Task: estimate the DFT-PBEsol result for GeSiC2 (R3m, rhombohedral).
Answer: ε(0) 10.7